Simulation summary

compound	case	functional	remark	result
Ge(111), with one H on each top Ge atom	etch step (*Ge)2GeF2 → the surface without it + GeF2(g) (GeF2 leaving; once the site has reacted with 1 HF), 1.25 nm² cell	HSE06-D3(BJ)//r2SCAN+rVV10	r2SCAN+rVV10 missed its lab check on barriers; the products lie above the transition state; the saddle covers only part of the step; the saddle may be that of another motion	reaction barrier 1.62 eV; overall energy barrier (largest increase from any state to a subsequent one, including desorption) 2.29 eV
amorphous InGaZnO4 with 6.9 OH per nm²	reaction O-H* + HfCp(NMe2)3 → O-Hf(C5H5)(NMe2)2* + HNMe2 (first ligand exchange), 1.16 nm² cell	HSE06-D3(BJ)//r2SCAN+rVV10	r2SCAN+rVV10 missed its lab check on barriers; a barrierless path may exist; a higher saddle may lie on the way; one patch of a glass that a learned potential made	energy barrier relative to the adsorbed reactants 1.24 eV; transition-state energy relative to the separated reactants -1.25 eV; reverse barrier from the adsorbed products 0.99 eV; overall energy barrier including desorption (largest rise from any state to a subsequent one) 1.24 eV
hydroxylated rutile SnO₂(110) with terminal OH at 4.7 nm⁻² and bridging OH at 4.7 nm⁻²	reaction O-H* + SnH4 → O-SnH3* + H2 (first ligand exchange), periodic surface cell, 1.29 nm²	ωB97M-V//r2SCAN+rVV10	r2SCAN+rVV10 missed its lab check on barriers; sensitive to the slab's thickness	activation barrier relative to the adsorbed state 1.23 eV; transition-state energy relative to the separated reactants 0.90 eV; reverse barrier from the adsorbed products 1.15 eV; overall energy barrier including desorption (largest rise from any state to a later one) 1.23 eV
AlOF in the amorphous phase	ligand transfer F* + SiCl(CH3)3 → Cl* + SiF(CH3)3, which hands Cl to a top Al atom (originally bonded to 4 F and 2 O), 1.39 nm^2 surface supercell	ωB97M-V//r2SCAN+rVV10	r2SCAN+rVV10 missed its lab check on barriers; one site of one small amorphous model; the starting site has a lower form	activation barrier relative to the adsorbed state 1.04 eV; transition-state energy relative to the separated reactants 0.34 eV; reverse barrier from the adsorbed products 1.73 eV
LaF₃(0001) slab	ligand transfer F* + GeCl4 → Cl* + GeFCl3, which hands Cl to a top La atom (originally bonded to 9 F), 1.33 nm^2 surface supercell	HSE06-D3(BJ)//r2SCAN+rVV10	r2SCAN+rVV10 missed its lab check on barriers; other bonds change too; the saddle may be that of another motion	ΔE‡ relative to the initial state 0.54 eV; transition-state energy relative to the separated reactants -0.23 eV; ETS − E_intermediate for the reverse step 0.87 eV; overall barrier including desorption (largest rise from any state to a later one) 0.97 eV
diamond (110) face with all other surface sites capped by H atoms	reaction C2H2(g) → C2H2* (addition to dangling bonds; one C atom bonds to each site) at two top atoms that face each other across a trough (bare C and bare C), periodic surface cell, 1.07 nm²	HSE06-D3(BJ)//r2SCAN+rVV10	r2SCAN+rVV10 missed its lab check on barriers	activation barrier relative to the adsorbed state 0.51 eV; transition-state energy relative to the separated reactants 0.24 eV; barrier for the reverse reaction 5.21 eV; energetic span of the reaction path (largest rise from any state to a later one) 0.51 eV
TiO₂(101) (anatase), bare	reaction Sn(NMe2)4 → Sn(NMe2)3* + NMe2* (dissociative adsorption), slab area 1.16 nm² per cell	RPBE//r2SCAN+rVV10	r2SCAN+rVV10 missed its lab check on barriers; crowded by its periodic images	energy barrier relative to the adsorbed reactants -0.46 eV; transition-state energy relative to the separated reactants 0.87 eV; activation energy of the backward reaction 0.02 eV; overall reaction barrier, taken as the largest uphill energy difference from any earlier to any later state 1.32 eV
surface-fluorinated α-Al₂O₃(0001), 15.3 F nm⁻²	ligand transfer F* + TaCl5 → Cl* + TaFCl4, which hands Cl to a top Al atom (originally bonded to 3 O and 3 F), 1.37 nm^2 surface supercell	HSE06-D3(BJ)//r2SCAN+rVV10	r2SCAN+rVV10 missed its lab check on barriers; a lower path may exist; a surface atom is also pulled from its site	activation barrier relative to the adsorbed state 2.36 eV; transition-state energy relative to the separated reactants 1.81 eV; ETS − E_intermediate for the reverse step 0.34 eV
β-ZrF₄(1̄11) slab	ligand transfer F* + AlCl(CH3)2 → Cl* + AlF(CH3)2, which hands Cl to a top Zr atom (originally bonded to 6 F), 1.80 nm^2 surface supercell	HSE06-D3(BJ)//r2SCAN+rVV10	r2SCAN+rVV10 missed its lab check on barriers; a barrierless path may exist; a higher saddle may lie on the way; a lower path may exist	activation barrier relative to the adsorbed state 0.76 eV; transition-state energy relative to the separated reactants -0.57 eV; reverse barrier from the adsorbed products 0.77 eV; overall barrier including desorption (largest rise from any state to a later one) 1.39 eV
otherwise H-terminated AlN(0001)	reaction GeH4(g) + NH2* → NH(GeH3)* + H2(g) (exchange with a surface group; the two bonds swap partners) at a surface Al atom, three out of four top-layer atoms carry H, as does an Al next to the site, 1.00 nm² simulation cell	r2SCAN+rVV10	not checked against measurements; a higher saddle may lie on the way; a lower path may exist; the surface rearranged as it relaxed	activation barrier relative to the adsorbed state 3.41 eV; transition-state energy relative to the separated reactants 2.57 eV; reverse barrier from the adsorbed products 2.63 eV
α-cristobalite SiO₂(101) with mixed OSiMe3/OH termination (2.4 and 2.4 nm⁻², respectively)	etch step (*O)Si(CH3)3 + HF(g) + H2O(g) → *OH + H2O(g) + SiF(CH3)3(g) (HF breaking the last Si-O back bond, with H2O as the proton's relay), 1.63 nm^2 surface supercell	HSE06-D3(BJ)//r2SCAN+rVV10	r2SCAN+rVV10 missed its lab check on barriers	activation barrier relative to the adsorbed state 1.81 eV; transition-state energy relative to the separated reactants 0.46 eV; reverse barrier from the adsorbed products 1.68 eV
Si(100)-2×1 surface with one NH₂ and one H per dimer and all NH₂ groups aligned on one side of the row	reaction N-H* + ZrCp(NMe2)3 → N-Zr(C5H5)(NMe2)2* + HNMe2 (first ligand exchange), slab area 1.18 nm² per cell	RPBE//r2SCAN+rVV10	r2SCAN+rVV10 missed its lab check on barriers	energy barrier relative to the adsorbed reactants 1.28 eV; transition-state energy relative to the separated reactants 1.73 eV; reverse barrier from the adsorbed products 0.53 eV; overall energy barrier including desorption (largest rise from any state to a subsequent one) 1.73 eV
H/InN(0001̄)	reaction AlCH3(g) + H* → AlH(CH3)* (insertion in a surface bond) at a surface N atom, H on 3 of every 4 surface atoms, 1.30 nm² slab cell	RPBE//r2SCAN+rVV10	not checked against measurements	activation barrier relative to the adsorbed state 1.91 eV; transition-state energy relative to the separated reactants -0.28 eV; barrier for the reverse reaction 1.71 eV
otherwise clean germanium(001)-2×1 with one phosphorus atom bonded to the first atom as its dimer partner	reaction Cl* + H* → HCl(g) (recombinative desorption) at neighbouring atoms of two dimers in one row (Ge-Cl and Ge-H), periodic surface cell, 2.56 nm²	r2SCAN+rVV10	this method missed its lab check on barriers	activation energy Ea 2.00 eV; reverse barrier from the adsorbed products 0.19 eV; overall energy barrier including desorption (largest rise from any state to a later one) 2.12 eV
β-Si₃N₄(101̄0) surface with 4.5 NH₂ groups and 4.5 NH groups per nm²	etch step (*N)Si(OH)3 + H2O(g) → *NH + Si(OH)4(g) (H2O breaking the last Si-N back bond; once the site has reacted with 2 H2O; the site also has a dative bond to *NH2), supercell cross-section 1.32 nm²	RPBE//r2SCAN+rVV10	r2SCAN+rVV10 missed its lab check on barriers; a barrierless path may exist; a higher saddle may lie on the way; a lower path may exist	activation barrier relative to the adsorbed reactants 1.20 eV; transition-state energy relative to the separated reactants 0.89 eV; reverse barrier from the adsorbed products 2.30 eV; overall energy barrier (largest increase from any state to a subsequent one, including desorption) 1.20 eV
OSG network (SiCOH) of composition Si₃₀C₁₀O₅₅H₃₀ with a third as many CH3 groups as silicon atoms	reaction Si-CH3 + CH3OH → Si-OCH3 + CH4 of one molecule with one Si-CH3 bond, at the bond site of the lowest-energy saddle point identified	PBE0-D3(BJ) on r2SCAN+rVV10 geometries	barely checked against measurements; the glass is a bond-switching model; probably about 0.2 eV too low, to judge by coupled cluster on molecules	activation energy relative to the molecule's lowest-energy state next to the bond 1.84 eV